DFT results

compound & space group & system & method & B$_{0}$ [GPa] \\
\hline
NaLiCu$_{2}$Se$_{2}$ & P4mm & - & PBEsol & 37 \\
NbWMoSi$_{6}$ & Fmm2 & - & PET-MAD-S 1.6 (machine-learned potential) & 180 \\
Na$_{2}$YS$_{2}$F & Cmmm & keeping the Na$_{2}$YSe$_{2}$F lattice & PBEsol & 35 \\
KYF$_{4}$ & R$\bar{3}$m & - & PET-MAD-S 1.6 (machine-learned potential) & 57 \\